Calculated properties

compound & symmetry & method & result \\
\hline
Y5Mg4Al & P4/mmm & r²SCAN & plasma energy 2.69 eV; RMS Fermi velocity 3.35 ×10⁵ m/s; bulk resistivity × electron mean free path 25.2 ×10⁻¹⁶ Ω m²; ω$_{p}$,min 2.29 eV; max. plasma freq. 2.87 eV; ρλ along the most favorable axis 21.7 ×10⁻¹⁶ Ω m² \\
Lu2CdSe4 & Fd-3m & r2SCAN+rVV10 & electron density-of-states effective mass 0.20 m_e; CB effective density of states at room temperature 2.2e+18 per cm³; gap to the next-higher conduction band 1.26 eV; valence-band hole effective mass 0.78 m_e; m$_{dh}$* 1.9 m_e; valence band effective density of states N$_{v}$ at room temperature 6.6e+19 per cm³ \\
La2Co & R-3m & r²SCAN & bare intraband plasma frequency ħω_p 4.28 eV; smallest eigenvalue of the unscreened plasma frequency tensor 3.52 eV; energy of the lowest plasmon mode 10.07 eV; total solar absorptance of an opaque surface 41 %; VLT (10 nm film) 20 %; hyperbolic window width 0.00 eV \\
tetragonal Cu$_{4}$CrTe$_{4}$ (copper chromium telluride) & #121 & r²SCAN & average Bader charge of Cu 0.19 e; average Bader charge of Cr 0.91 e; average Bader charge of Te -0.42 e \\
monoclinic CsSnAs (cesium tin arsenide) & #12 & r2SCAN+rVV10 & hull distance 32 meV per atom; atomization energy per atom 2.91 eV/atom; ρ$_{calc}$ 5.33 g/cm³; formation enthalpy with spin-orbit coupling -0.479 eV/atom \\
Ti2PdN & P63/mmc & r²SCAN & reflectance (λ = 450 nm) 51 %; reflectance (λ = 550 nm) 48 %; reflectance (λ = 633 nm) 60 %; reflectance (λ = 650 nm) 61 % \\
orthorhombic Sr$_{2}$PtO$_{4}$ (strontium platinum oxide) & #55 & HSE & calculated energy gap 2.50 eV \\
2H-MoSe$_{2}$ & #194 & r2SCAN+rVV10 & K/μ 1.44; compressional wave velocity 3.77 km/s; transverse sound velocity 2.26 km/s; mean acoustic wave velocity 2.50 km/s; θ$_{D}$ 271 K; lower limit of lattice thermal conductivity 0.61 W/(m K) \\
monoclinic CuAuSe$_{4}$ (copper gold selenide) & #11 & r²SCAN & electron effective mass 0.35 m_e \\
monoclinic ZnGa$_{2}$Al$_{4}$ intermetallic & #11 & r²SCAN & number of 3d electrons per zinc atom in filled states 9.9; occupied Zn 3d band center relative to the Fermi level -7.78 eV; number of 4s electrons per gallium atom in filled states 1.2; occupied Ga 4s band center relative to the Fermi level -5.79 eV; number of 4p electrons per gallium atom in filled states 2.2; occupied Ga 4p band center relative to the Fermi level -4.11 eV \\
hexagonal AuVSe$_{2}$ (gold vanadium selenide) & #194 & HSE & calculated energy gap 1.37 eV \\
orthorhombic K$_{2}$AgAuO$_{4}$ (potassium silver gold oxide) & #38 & r²SCAN & hull distance 12 meV per atom; atomization energy per atom 3.26 eV/atom; ρ$_{calc}$ 4.92 g/cm³; formation enthalpy with spin-orbit coupling -0.854 eV/atom \\
tetragonal Sr$_{2}$MgAu$_{2}$ intermetallic & #127 & r²SCAN & shortest Au–Au bond length 2.99 Å; shortest Mg–Au distance 3.13 Å; shortest Sr–Au distance 3.14 Å \\
tetragonal Mn$_{2}$IrPt$_{9}$ intermetallic & #123 & r²SCAN & formation energy from the elements -0.31 eV/atom \\
tetragonal La$_{2}$RhPt$_{3}$P$_{4}$ (lanthanum rhodium platinum phosphide) & #115 & r²SCAN & net magnetization 0.00 Bohr magnetons per atom \\
PaHCl2 & P63/mmc & r2SCAN+rVV10 & magnitude of C$_{Q}$(Cl) 1.19 MHz; highest NQR transition frequency for Cl 0.597 MHz \\
FeV2O6 & C2/c & r2SCAN+U & number of 3d electrons per iron atom in filled states 6.1; centroid of the occupied Fe 3d PDOS (E$_{VBM}$ = 0) -3.59 eV; number of 3d electrons per vanadium atom in filled states 2.9; centroid of the occupied V 3d PDOS (E$_{VBM}$ = 0) -5.07 eV; number of 2p electrons per oxygen atom in filled states 4.8; centroid of the occupied O 2p PDOS (E$_{VBM}$ = 0) -4.17 eV \\
rhombohedral Bi$_{2}$NiGeO$_{6}$ & #146 & r2SCAN+U shifted to the HSE06 gap & static index of refraction (electronic only) 2.32; high-frequency relative permittivity 5.41; refractive index n (λ = 589 nm) 2.40; birefringence Δn at long wavelengths 0.045; birefringence at 589 nm 0.055; constringence 23 \\
triclinic C$_{16}$H$_{16}$O$_{14}$U & #2 & r2SCAN+rVV10 & formation energy from the elements -0.84 eV/atom \\
trigonal NaLiCrCl$_{6}$ (sodium lithium chromium chloride) & #149 & HSE & maximum absolute local magnetic moment on Cr (atomic-sphere integration) 2.13 Bohr magnetons \\
tetragonal MnCoRh$_{6}$ intermetallic & #123 & r²SCAN & net magnetization 0.00 Bohr magnetons per atom \\
K3Bi3US8 & R-3m & r2SCAN+rVV10 & cell volume per atom 28.4 Å³ per atom \\
tetragonal Fr$_{4}$O$_{5}$Te & #79 & r2SCAN+rVV10 shifted to the HSE06 gap & photon energy at which the direct absorption coefficient reaches 1 μm⁻¹ 3.85 eV; calculated absorption onset energy minus bandgap 0.75 eV; photon energy at which the direct absorption coefficient reaches 10 μm⁻¹ 4.55 eV; direct contribution to the absorption coefficient at 589 nm 0.00 per μm; ideal solar cell efficiency η (thickness L = 0.5 μm, direct absorption) 0.3 % \\
rhombohedral ScPtAl$_{4}$Ge$_{2}$ (scandium platinum aluminum germanide) & #166 & r²SCAN & bare intraband plasma frequency ħω_p 3.86 eV; smallest eigenvalue of the unscreened plasma frequency tensor 2.68 eV; energy of the lowest plasmon mode 16.77 eV; total solar absorptance of an opaque surface 48 %; VLT (10 nm film) 17 %; hyperbolic window width 0.00 eV \\
monoclinic Cs$_{2}$K$_{3}$OsO$_{6}$ (cesium potassium osmium oxide) & #12 & HSE & maximum absolute local magnetic moment on Os (atomic-sphere integration) 0.42 Bohr magnetons \\
tetragonal Y$_{2}$Pt$_{4}$AgGa$_{3}$ intermetallic & #115 & r²SCAN & bulk modulus B 136 GPa \\
rhombohedral Ca$_{2}$La$_{2}$Zn$_{3}$ intermetallic & #166 & r²SCAN & bare intraband plasma frequency ħω_p 2.09 eV; smallest eigenvalue of the unscreened plasma frequency tensor 1.53 eV; energy of the lowest plasmon mode 11.28 eV; −Re(ε)/Im(ε) at a wavelength of 633 nm 0.40; total solar absorptance of an opaque surface 41 %; VLT (10 nm film) 32 % \\
triclinic C$_{16}$H$_{20}$Mo$_{6}$N$_{6}$O$_{22}$Zn & #2 & r2SCAN with spin–orbit coupling & electronic band gap at the r2SCAN+SOC level 2.87 eV \\
rhombohedral HgZrSe$_{2}$ (mercury zirconium selenide) & #166 & r2SCAN+rVV10 & calculated energy gap 0.39 eV \\
triclinic C$_{14}$H$_{22}$Cl$_{4}$N$_{4}$ & #2 & r2SCAN with spin–orbit coupling & spin-splitting energy ΔE (VB) 0.00 meV; linear spin-splitting coefficient for holes 0.00 eV Å; spin splitting of the conduction band 0.00 meV; k-linear conduction-band spin-splitting coefficient 0.00 eV Å \\
monoclinic Mn$_{3}$TeO$_{8}$ & #12 & r2SCAN+U+rVV10 & electron density-of-states effective mass 2.8 m_e; CB effective density of states at room temperature 1.2e+20 per cm³; separation between the lowest conduction band and the next one of the same spin 0.24 eV; valence-band hole effective mass 1.3 m_e; m$_{dh}$* 1.9 m_e; valence band effective density of states N$_{v}$ at room temperature 6.8e+19 per cm³ \\
La2Cu3In5 & Ibam & r²SCAN & ⟨V$_{Bader}$⟩(La) 24.5 Å³; ⟨V$_{Bader}$⟩(Cu) 18.6 Å³; ⟨V$_{Bader}$⟩(In) 24.5 Å³ \\